Calculated properties

Formula, System, Method, Remark, Hafnium 4f7/2 ionisation energy referred to the adsorbate-free surface's vacuum level after calibration against a single measured line [eV]
"hydroxylated monoclinic HfO2(-111), with 2.3 terminal OH and 2.3 bridging OH per nm²", "surface Hf atom (bonded to 5 O, and to O of the adsorbate; 1.6 Å below the adsorbate-free surface's top heavy atom) beside intact adsorbed CF3COOH, coverage 0.76 per nm²", PBEsol ΔSCF on r2SCAN+rVV10 geometries, "its lab check passed, but had no case like this; its calibration, in a metal, may not carry over; at best metastable, as a reacted form is lower; a bond of the surface opens; less sure for a transition metal in a compound", 20.92
α-cristobalite SiO2(101) with 4.9 single silanols per nm², "Hf atom (in C10H11HfO; bonded to O and 10 C, and to O of the surface) of the adsorbed product of the step O-Hf(C5H5)2Cl* + H2O → O-Hf(C5H5)2(OH)* + HCl (earlier: HfCp2Cl2 binds at O-H and loses Cl as HCl), coverage 0.61 per nm²", HSE06 ΔSCF on r2SCAN+rVV10 geometries, "its lab check passed, but had no case like this; its calibration, in a metal, may not carry over; the product may have lower forms; less sure for a transition metal in a compound", 21.87